We ran r2SCAN on a neutral Ti antisite on the Ta site in CuCo3TaTi (space group No. 160) (24-atom simulation cell) and found that its N(E) within ~0.4 eV of EF is 1.256 states/eV per atom. When Na2H2Ni3P2O10 (space group No. 2) is calculated with LDA, the highest spin moment of any atom is 1.560 μB. When the (101) surface of ZrNb2N (space group P4/nmm) (9.4 Å film) is calculated with r2SCAN, the γ_surf is 2.46 J/m^2. We ran vdW-DF2 on a sheet of CrTlO2Cl2 (space group No. 25) (1-layer) (remark: doubtful) and found that its E_vac − E_VBM is 6.80 eV. When a Ta substitutional on Hf in ZrHf2Ba3O9 (space group No. 164) (sublattice concentration 1/6) is calculated with r2SCAN, the unit-cell parameter a is 5.907 Å, the lattice constant c is 7.237 Å, the mean dopant–neighbour distance over the 6 closest atoms is 2.022 Å and the change in cell volume per atom is -0.646 %. When a Nb substitutional on Mo in MoNa3Cl6 (space group No. 163) (sublattice concentration 1/4) is calculated with HSE06 (remark: doubtful: the run may have ended in a false, metastable or unconverged electronic or spin state), the computed largest Eg near the Fermi energy is 1.703 eV, the computed HOMO-LUMO energy gap ΔEHL is 1.703 eV and the net spin magnetic moment per cell is 3 μB. When a sheet of Pt2SnTiSe8 is calculated with PBEsol, the E_vac − E_VBM is 5.21 eV. We ran PBEsol on a Mn substitutional on Y in ScY3O6 (space group No. 148) (16.7% Mn doping) and found that its computed largest Eg near the Fermi energy is 1.191 eV and its computed HOMO-LUMO energy gap ΔEHL is 1.191 eV.